First-principles data

Within r²SCAN+rVV10, Mg- and W-codoped o-Hf0.5Zr0.5O2 (Pca2₁), Mg at 6.25% and W at 6.25% of the cation sublattice (cell and ions relaxed to zero stress, single Hf14Zr14Mg2W2O64 SQS cell) is found to have a mean atomic charge of Mg from Bader analysis of 1.78 e, a mean atomic charge of Hf from Bader analysis of 2.73 e, a mean atomic charge of Zr from Bader analysis of 2.69 e, a mean atomic charge of W from Bader analysis of 3.14 e and a mean atomic charge of O from Bader analysis of -1.34 e.